DFT results

When Ag₂Cu₂Cd₂SnGeSe₈ [C2] is calculated with sX-LDA (remark: doubtful: it includes the strain energy of another functional's geometry), the enthalpy of mixing ΔH_mix from the I4̄ end members AgCuCdGeSe₄ and AgCuCdSnSe₄ is 2.867 meV/atom.